Computed values

1. a free-standing (111) film of 6 cation layers cut from monoclinic (P21/c) ZrO2, bare, doped with 1 La for Zr and 1 interstitial H per 49 Å² cell, dopants in the middle layers: one-shot HSE06 on r²SCAN+rVV10 orbitals and geometries (remark: not checked against measurements) doping reaction energy (reactants: H₂O and hexagonal La₂O₃, by-product: monoclinic ZrO₂) 0.867 eV per La